Simulation summary

Mn₃KRb₂Br₉ (No. 166) by r2SCAN+U+rVV10 → Rb 4p orbital occupancy per atom 6.0, occupied Rb 4p band center relative to the valence band maximum -9.84 eV, K 3p orbital occupancy per atom 6.0, occupied K 3p band center relative to the valence band maximum -13.04 eV, Mn 3d orbital occupancy per atom 5.2, occupied Mn 3d band center relative to the valence band maximum -3.19 eV
CaZrPt2As2 (P63/mmc) by r2SCAN → As 4p orbital occupancy per atom 4.0, occupied As 4p band center relative to the Fermi level -3.57 eV
InAu₃Mg (No. 11) by r2SCAN → Au 5d orbital occupancy per atom 9.7, occupied Au 5d band center relative to the Fermi level -4.77 eV, In 5s orbital occupancy per atom 1.3, occupied In 5s band center relative to the Fermi level -5.87 eV, In 5p orbital occupancy per atom 2.4, occupied In 5p band center relative to the Fermi level -3.47 eV
RuMn₂CoN₄ (No. 1) by r2SCAN → N 2p orbital occupancy per atom 4.1, occupied N 2p band center relative to the Fermi level -5.61 eV
NbRb₂OCl₅ (No. 107) by r2SCAN+rVV10 → Cl 3p orbital occupancy per atom 5.5, occupied Cl 3p band center relative to the valence band maximum -1.67 eV
PtIrSr (No. 74) by r2SCAN → Ir 5d orbital occupancy per atom 8.2, occupied Ir 5d band center relative to the Fermi level -2.37 eV, Pt 5d orbital occupancy per atom 9.1, occupied Pt 5d band center relative to the Fermi level -3.34 eV
La3RhGa (C2/m) by r2SCAN → Ga 4s orbital occupancy per atom 1.2, occupied Ga 4s band center relative to the Fermi level -6.02 eV, Ga 4p orbital occupancy per atom 2.1, occupied Ga 4p band center relative to the Fermi level -1.62 eV
PdC10N2H8I2Cl2 (P-1) by r2SCAN+rVV10 → N 2p orbital occupancy per atom 3.4, occupied N 2p band center relative to the valence band maximum -5.61 eV, H 1s orbital occupancy per atom 0.7, occupied H 1s band center relative to the valence band maximum -6.62 eV, Pd 4d orbital occupancy per atom 8.7, occupied Pd 4d band center relative to the valence band maximum -1.75 eV
AuPtPdLa₂ (No. 11) by r2SCAN → Pt 5d orbital occupancy per atom 8.9, occupied Pt 5d band center relative to the Fermi level -3.35 eV, Au 5d orbital occupancy per atom 9.6, occupied Au 5d band center relative to the Fermi level -4.91 eV
Al₃CuGd₃Ge₂ (No. 189) by r2SCAN → Gd 5d orbital occupancy per atom 2.3, occupied Gd 5d band center relative to the Fermi level -2.55 eV, Gd 4f orbital occupancy per atom 7.0, occupied Gd 4f band center relative to the Fermi level -5.29 eV, Cu 3d orbital occupancy per atom 9.7, occupied Cu 3d band center relative to the Fermi level -3.77 eV
Sn₂Ni₂NbSc (No. 31) by r2SCAN → Sn 5s orbital occupancy per atom 1.4, occupied Sn 5s band center relative to the valence band maximum -7.81 eV, Sn 5p orbital occupancy per atom 3.1, occupied Sn 5p band center relative to the valence band maximum -2.67 eV
Mo₃Nb₆Ta (No. 11) by r2SCAN → Ta 5d orbital occupancy per atom 3.9, occupied Ta 5d band center relative to the Fermi level -1.76 eV, Nb 4d orbital occupancy per atom 4.2, occupied Nb 4d band center relative to the Fermi level -1.88 eV, Mo 4d orbital occupancy per atom 5.3, occupied Mo 4d band center relative to the Fermi level -1.93 eV
Ti5Au6Al (Immm) by r2SCAN → Ti 3d orbital occupancy per atom 2.9, occupied Ti 3d band center relative to the Fermi level -1.73 eV, Au 5d orbital occupancy per atom 9.6, occupied Au 5d band center relative to the Fermi level -5.34 eV, Al 3p orbital occupancy per atom 2.8, occupied Al 3p band center relative to the Fermi level -4.27 eV
CsCl-type ZnTb by r2SCAN → Tb 5d orbital occupancy per atom 2.6, occupied Tb 5d band center relative to the Fermi level -1.77 eV, Zn 3d orbital occupancy per atom 9.9, occupied Zn 3d band center relative to the Fermi level -7.22 eV
KNO (No. 12) by r2SCAN → K 3p orbital occupancy per atom 6.0, occupied K 3p band center relative to the valence band maximum -12.94 eV, N 2p orbital occupancy per atom 2.9, occupied N 2p band center relative to the valence band maximum -5.02 eV, O 2p orbital occupancy per atom 4.7, occupied O 2p band center relative to the valence band maximum -3.11 eV
Ti2FeGa2 (I41/amd) by r2SCAN → Ga 4p orbital occupancy per atom 2.5, occupied Ga 4p band center relative to the Fermi level -2.97 eV
LuRbP₂S₆ (No. 2) by r2SCAN → Rb 4p orbital occupancy per atom 6.0, occupied Rb 4p band center relative to the valence band maximum -9.63 eV, Lu 5d orbital occupancy per atom 1.7, Lu 4f orbital occupancy per atom 14, occupied Lu 4f band center relative to the valence band maximum -4.15 eV, P 3p orbital occupancy per atom 2.9
C₁₄H₁₀O₂N₄ (No. 2) by r2SCAN+rVV10 → C 2p orbital occupancy per atom 2.6, occupied C 2p band center relative to the valence band maximum -5.06 eV, H 1s orbital occupancy per atom 0.7, occupied H 1s band center relative to the valence band maximum -5.91 eV, O 2p orbital occupancy per atom 4.1, occupied O 2p band center relative to the valence band maximum -4.79 eV
Zn₄Ni₄La₃ (No. 71) by r2SCAN → Zn 3d orbital occupancy per atom 9.9, occupied Zn 3d band center relative to the Fermi level -7.30 eV
AlNiCoFe (No. 216) by r2SCAN → Al 3p orbital occupancy per atom 2.8, occupied Al 3p band center relative to the Fermi level -4.20 eV
TaBi₂YO₇ (No. 74) by r2SCAN → Y 4d orbital occupancy per atom 1.1, occupied Y 4d band center relative to the valence band maximum -2.94 eV, Bi 6s orbital occupancy per atom 1.9, occupied Bi 6s band center relative to the valence band maximum -8.41 eV, Bi 6p orbital occupancy per atom 1.2, occupied Bi 6p band center relative to the valence band maximum -3.82 eV
NbZrO₄ (No. 12) by r2SCAN → Zr 4d orbital occupancy per atom 1.8, occupied Zr 4d band center relative to the valence band maximum -5.68 eV, Nb 4d orbital occupancy per atom 2.8, occupied Nb 4d band center relative to the valence band maximum -4.86 eV, O 2p orbital occupancy per atom 4.9, occupied O 2p band center relative to the valence band maximum -5.03 eV
Hf₂Sc₃Sb₃ (No. 193) by r2SCAN → Sb 5p orbital occupancy per atom 3.7, occupied Sb 5p band center relative to the Fermi level -3.69 eV
VTa₅C₆ (No. 12) by r2SCAN → Ta 5d orbital occupancy per atom 3.7, V 3d orbital occupancy per atom 3.7, occupied V 3d band center relative to the Fermi level -2.98 eV, C 2p orbital occupancy per atom 3.4, occupied C 2p band center relative to the Fermi level -4.81 eV
AlPt₂ (No. 62) by r2SCAN → Pt 5d orbital occupancy per atom 9.1, occupied Pt 5d band center relative to the Fermi level -3.70 eV, Al 3p orbital occupancy per atom 2.2, occupied Al 3p band center relative to the Fermi level -4.89 eV
Ag2SbTeS4 (C2/c) by r2SCAN → Ag 4d orbital occupancy per atom 9.8, occupied Ag 4d band center relative to the Fermi level -3.80 eV, Sb 5s orbital occupancy per atom 1.9, occupied Sb 5s band center relative to the Fermi level -8.74 eV, Sb 5p orbital occupancy per atom 2.3, Te 5s orbital occupancy per atom 2.0
Ti2Fe3Ge2 (R3m) by r2SCAN → Ti 3d orbital occupancy per atom 2.9, occupied Ti 3d band center relative to the Fermi level -2.01 eV, Fe 3d orbital occupancy per atom 7.0, occupied Fe 3d band center relative to the Fermi level -1.95 eV, Ge 4s orbital occupancy per atom 1.4, occupied Ge 4s band center relative to the Fermi level -9.60 eV
Sc₆CN₂S₃ (No. 12) by r2SCAN → S 3p orbital occupancy per atom 4.8, occupied S 3p band center relative to the Fermi level -4.96 eV
GaBa₆I₅ (No. 12) by r2SCAN+rVV10 → I 5p orbital occupancy per atom 5.7, occupied I 5p band center relative to the Fermi level -5.50 eV
Hf2MnPt9 (P4/mmm) by r2SCAN → Hf 5d orbital occupancy per atom 2.9, occupied Hf 5d band center relative to the Fermi level -3.89 eV, Mn 3d orbital occupancy per atom 5.4, occupied Mn 3d band center relative to the Fermi level -2.89 eV, Pt 5d orbital occupancy per atom 9.0, occupied Pt 5d band center relative to the Fermi level -3.57 eV
Ga₄IrY (No. 63) by r2SCAN → Ga 4p orbital occupancy per atom 2.0, occupied Ga 4p band center relative to the Fermi level -3.66 eV
RuIrZnGe (F-43m) by r2SCAN → Ru 4d orbital occupancy per atom 7.7, occupied Ru 4d band center relative to the Fermi level -2.24 eV, Ir 5d orbital occupancy per atom 8.3, occupied Ir 5d band center relative to the Fermi level -3.03 eV, Zn 3d orbital occupancy per atom 9.9, occupied Zn 3d band center relative to the Fermi level -7.37 eV